At the ωB97M-V/SMD//B3LYP-D4 level, the cleavage of the Y–O bond by HF in water for the Y(OH)F(H₂O)-OY(OH)₂(H₂O) cluster model of Y₂O₃ (3 further explicit waters, etchant at 1 mol/L, a path on which the metal first binds the new group) (remark: this method missed its lab check; includes the metal's uptake of water; the metal may hold too few waters; forms with a further bridge, which can be much lower, were left out) shows a G_rel of the 1st TS (forming Y–F bond, 25 °C, zero at separated reactants) of -91.7 kJ/mol, a ΔG of the intermediate vs. separated reactants (bond intact, new ligand other than H2O on the metal, 25 °C) of -135.7 kJ/mol, a G(TS2) − G(separated reactants) for the Y–O bond-breaking step at 25 °C of -99.1 kJ/mol and a G_rel of the product complex (25 °C, reference: infinitely separated reactants) of -104.2 kJ/mol.
At the HSE06 level, an O vacancy whose neighbors include 2 N in place of 2 O, near the interface of a-HfO₂ on a-In₂O₃ (1.0 Å into the amorphous HfO2 from interface 1) (remark: one site in one model; one charge is only metastable; involves a charge at which two N have bonded as N2 or its anion; the defect moves or rebonds away from this site; a nearby site is lower; a lower state of another sort isn't counted; includes a wider rearrangement of the stack; an unsure charge correction; its depth differs with its charge; this method missed its lab check) shows a (+5/+4) charge transition level above the VBM of amorphous In₂O₃ of 4.26 eV.
At the r2SCAN+rVV10 level, a surface Al atom (bonded to 5 O; 2.4 Å below the adsorbate-free surface's top heavy atom) beside intact adsorbed MeOH on bare non-crystalline Al₂O₃ (coverage 0.90 per nm²) (remark: one small patch, and a learned potential made the glass; at best metastable, as a reacted form is lower) shows a minimum Al–O bond length of 1.78 Å and a largest bonded Al–O distance of 2.06 Å.
According to harmonic transition-state theory on rev-vdW-DF2, the SiHCl₃* → SiHCl₂* + Cl* step on Si-terminated t-WSi₂(112) at a CO precoverage of 9.6 nm⁻² (1.24 nm² cell) (remark: this method missed its lab check on clean surfaces' barriers; the surface itself rearranges; the layer rearranges into a lower form than its reference; the layer has a lower arrangement that the search missed; counts from the reactant's rearranged layer; the top may be too high, as its layer is in a higher form than the reactant's; the search may have missed a lower arrangement of the layer; may include a further rebuilding of the surface; the layer is metastable) has a log10 of the rate constant of the forward reaction in s⁻¹ at 200 °C of -0.5, a log10 of the rate constant of the forward reaction in s⁻¹ at 300 °C of 1.7 and a log10 of the rate constant of the forward reaction in s⁻¹ at 400 °C of 3.2.
At the PBEsol at r2SCAN's lattice level, Zr on Hf's site next to interstitial O in HfO2 [Pca21] (charge 0, at a 3-fold site of O, C1 symmetry, local vibrational mode: the only one, mainly a stretch of O-O) (remark: its lab check passed, but had no case like this) shows a mode frequency (harmonic) of 921 cm-1.
At the HSE06 level, the Hf_{Al}–Hf_{Al} center in 2H-AlN (charge -1, spin 1/2, about Cs symmetry, nucleus: Al with 4 N at 1.77 to 1.90 Å, 3.32 Å from the atom with the most spin) (remark: the isotropic part lacks core polarization) shows an a_iso(²⁷Al) of 39.8 MHz and an axial part b of the aluminum-27 hyperfine interaction (A∥ = A_iso + 2b) of 2.50 MHz.
At the r2SCAN level, Nb_Mg-doped MgZnO₂ (Pmc21) at 6.25% site fraction, 1.3×10²¹ Nb/cm³ (ordered alloy, periodic array of neutral dopants, at the undoped r2SCAN lattice) (remark: the same calculation in HSE06 missed its lab check) shows a relative shift in the optical (conductivity) effective mass caused by the spin–orbit interaction (undoped host, rigid-band model, matched electron concentration) of 0.0 %.
According to r2SCAN-D4//ωB97X-D3(BJ), the encounter complex for gas-phase conversion of SiH₃N(CH₃)₂ and TiCl₄ into SiH₂ClN(CH₃)₂ and TiHCl₃ by ligand exchange (singlet) (remark: not checked against measurements) has a relative enthalpy ΔH at 298 K (isolated reactants taken as zero) of -38.1 kJ/mol.
At the ωB97X-D3(BJ) level, the reactant complex of the gas-phase protolysis Rh(acac)(cod) + H2O2 → Rh(OOH)(cod) + Hacac (singlet; Hacac: acetylacetone (enol), acac: acetylacetonate, cod: 1,5-cyclooctadiene) shows a d(H–O) for the bond formed by the reaction of 1.77 Å and a Mayer bond order (MBO) of the H–O bond created during the reaction of 0.05.
At the r2SCAN+rVV10//rev-vdW-DF2 level, the reaction Al(CH3CH(CH2)CH3)2(acac)* → Al(CH3CH(CH2)CH3)(acac)* + CH3CH(CH2)CH3* on Al/Ru-terminated RuAl(110) (acac: acetylacetonate) (remark: the same calculation in rev-vdW-DF2 missed its lab check; the slab's lower magnetic state isn't used) shows an energy barrier for the surface reaction from the adsorbed initial state of 0.67 eV and a transition-state level on the energy profile, with the gas-phase reactant as zero of -2.24 eV.
At the r2SCAN+rVV10 level, a vacuum-separated ZrO₂ (001) slab containing 6 cation layers and constructed from the monoclinic structure (space group P21/c) (2×1 cell, bare, doped with 2 Al for Zr and 1 O vacancy per 54 Å² cell, dopants in the middle layers) (remark: not checked against measurements; the doped film is only metastable) shows a mean CN_eff(Al) of 4.0, a mean Al bond distance of 1.787 Å, an average Bader charge on the aluminum atoms of 2.49 e, a d_min(Al–Al) of 4.61 Å, a min. V_O–Al spacing of 2.59 Å and a mean per-bond change in bond vector at large distances from the dopants of 0.10 Å.
According to r2SCAN, an O atom (bonded to 1 Ga and 3 Zn at 1.92 to 2.03 Å) in amorphous 1:3:6 indium-gallium-zinc oxide (defect-free, quenched sample 8) (remark: such values missed their lab check; a learned potential made the glass) has a ¹⁷O NMR quadrupolar coupling parameter C_Q of 1.97 MHz and a η_Q of 0.82.
According to r2SCAN+rVV10//rev-vdW-DF2, Pt(111) with adsorbed PtI (remark: the same calculation in rev-vdW-DF2 missed its lab check) has a formation energy relative to Pt(s), HI(g) and H₂(g) of -1.03 eV.
According to r2SCAN on HSE06 geometries, the point defect Pt_{Ga} in zinc-blende GaAs [F4̄3m] (charge 0, spin 3/2, about Td symmetry, nucleus: Ga with 4 As at 2.45 to 2.46 Å, 6.92 Å from the atom with the most spin, mean of 12 alike) (remark: the ground state is unsure) has a N↑ − N↓ in the atom's Voronoi cell of 0.001 electrons.
According to LAK with a full core hole on r2SCAN geometries, a random O atom in amorphous In-Ga mixed oxide with a molar In-to-Ga ratio of 1:1 (defect-free) (remark: such values missed their lab check; a learned potential made the glass) has an arithmetic mean of the oxygen K-edge onsets of 64 sites (defined at 0.25 Mb, 1 eV spectral broadening, energy axis calibrated with the measured ZnO peak) of 532.06 eV, a lowest O K-edge XAS onset energy among 64 sites (at a cross section of 0.25 Mb, broadened by 1 eV, aligned to the experimental ZnO peak) of 530.95 eV, an upper end of the range of oxygen K-edge onsets across 64 sites (defined at 0.25 Mb, 1 eV spectral broadening, energy axis calibrated with the measured ZnO peak) of 533.08 eV, a spread (1 s.d.) of the X-ray absorption onset at the oxygen K edge among 64 sites of 0.48 eV, a mean O K-edge leading-edge position at 0.25 Mb for the 15 sites with 2 In and 1 Ga in the first coordination shell (1 eV broadening, calibrated to the experimental ZnO peak position) of 531.82 eV and a mean O K-edge leading-edge position at 0.25 Mb for the 12 sites with 2 In and 2 Ga in the first coordination shell (1 eV broadening, calibrated to the experimental ZnO peak position) of 532.32 eV.
At the LAK on r2SCAN geometries level, an O atom (bonded to 2 Ga and 1 Zn; 3.67 Å from the defect) at an O vacancy (charge +2; the missing O was bonded to 2 Ga and 1 Zn; nearest metals Zn at 2.0 Å, Ga at 2.2 Å, Ga at 2.9 Å, Zn at 3.3 Å and Ga at 3.5 Å) in amorphous Ga-Zn mixed oxide with a molar Ga-to-Zn ratio of 1:1 (remark: such values missed their lab check; a learned potential made the glass) shows a ¹⁷O NMR quadrupolar coupling parameter C_Q of -4.59 MHz.
According to r2SCAN, an O atom (bonded to 1 Ga and 3 Zn; to 1 Ga and 2 Zn without the defect; 3.55 Å from the defect) at interstitial H (charge +1; as a hydroxyl; nearest metals Zn at 2.5 Å, Ga at 2.5 Å, Zn at 2.5 Å, Zn at 2.6 Å and Zn at 2.7 Å) in amorphous Ga-Zn mixed oxide with a molar Ga-to-Zn ratio of 1:5 (remark: not checked against measurements; a learned potential made the glass; without the cell's charged background, about 0.2 eV higher per unit of positive charge; with the core hole its sign may differ) has an initial-state ΔBE(O 1s) vs. the O mean in the defect-free film of 0.01 eV and an initial-state contribution to the O 1s binding energy shift, referenced to the same atom with no defect present of 0.23 eV.
According to optB88-vdW//rev-vdW-DF2, the reaction CH3CHCC* → CH3CCC* + H* on Co/Si-terminated CoSi2(110) (remark: not checked against measurements) has a reaction energy for separately adsorbed reactants and products of 0.09 eV.
At the LAK on r2SCAN geometries level, an O atom (bonded to 3 In; 2.67 Å from the defect) at an O vacancy with one H 2.1 Å away (charge -1; as H on metal; the missing O was bonded to 3 In and 1 Zn; the metals nearest to the vacant site are In at 1.6 Å, In at 1.8 Å, Zn at 2.4 Å, In at 2.8 Å and In at 3.5 Å) in amorphous 10:1:1 indium-gallium-zinc oxide (remark: such values missed their lab check; a learned potential made the glass; it may ionize in a larger cell; metals trap two of the electrons, and in HSE06 such forms are almost never as stable as charge +1) shows a ¹⁷O NMR quadrupolar coupling parameter C_Q of 4.43 MHz.
At the ωB97M-V/SMD//B3LYP-D4 level, the second intermediate in the aqueous cleavage of the Si-C bond of Si(OH)F2-CH2SiH3 (a cluster model of SiC or SiCO) by two HF (3 further explicit waters, etchant at 1 mol/L, its parts already together, associative path; at this point: adduct) shows a Wiberg bond order (WBO) of the silicon–carbon bond to the leaving group of 0.71, an IAO atomic charge at the Si centre of 1.89 e and an IAO partial charge of the leaving carbon atom of -1.12 e.
According to ωB97X-D3(BJ), the gas-phase TS for protolytic formation of Ta(OH)₂F₃ from Ta(OH)F₄ and H₂O with release of HF (singlet path) has an abs(ν_imag) of 77 cm-1 and a sum of Hirshfeld charges on the atoms of the first reactant of -0.04 e.
At the r2SCAN level, an O atom (bonded to 1 In and 3 Zn; 3.62 Å from the defect) at interstitial H (charge -1; as H on metal; nearest metals Ga at 1.6 Å, Zn at 2.4 Å, Ga at 2.8 Å, Zn at 2.9 Å and Ga at 3.0 Å) in amorphous 1:4:1 indium-gallium-zinc oxide (remark: not checked against measurements; a learned potential made the glass; usually not the lowest form at this charge; without the cell's charged background, about 0.2 eV higher per unit of positive charge; with the core hole its sign may differ) shows an initial-state ΔBE(O 1s) vs. the O mean in the defect-free film of -0.22 eV and an initial-state contribution to the O 1s binding energy shift, referenced to the same atom with no defect present of -0.01 eV.
At the r2SCAN with half a core hole level, an O atom (of a hydroxyl; neighbours Ga at 1.96 Å (which has 5 O), In at 2.23 Å (6 O); H at 0.971 Å; 0.97 Å from the defect) at interstitial H (charge +1; as a hydroxyl; nearest metals Ga at 2.5 Å, Ga at 2.7 Å, Ga at 2.7 Å, In at 2.7 Å and Ga at 3.3 Å) in amorphous In-Ga oxide (In:Ga = 1:2) (1 eV broadening, energy scale calibrated to ZnO's measured peak) (remark: not checked against measurements; a learned potential made the glass) shows an O K-edge σ_abs at peak 1 of 3 of 1.02 Mb, a cross section at the 2nd of 3 maxima in the O K-edge NEXAFS of 1.29 Mb and a σ_peak (O K-edge XAS, peak 3 of 3) of 0.61 Mb.
At the DD-r2SCAN level, the Hᵢ–Ge_{Si} center in 4H-SiC (on the quasi-cubic site of Si, net spin 1 μB at charge 0 and 0 μB at charge -1) (remark: one charge is never the lowest (negative U); the pair isn't bound at some charges; such values missed their lab check) shows a classical (Franck-Condon) emission energy for radiative electron capture at charge 0 of 1.45 eV, a vertical photoionization energy for electron emission from charge state -1 of 2.81 eV, an E_em for hole capture at q = -1 (vertical, if radiative) of 0.69 eV and a vertical optical ionization energy, hole to the valence band, initial charge state 0 of 2.06 eV.